DFT results

## TiMo3 (space group Cmmm)
DFT-LDA results
DOS near E_F (about ±0.2 eV): 0.888 states/eV per atom
mean Fermi speed: 4.371 10⁵ m/s

## Ag3Cu2 (space group I4/mmm), (110)-oriented surface, thickness t = 7.9 Å
HSE results
DOS near E_F (about ±0.2 eV): 0.217 states/eV per atom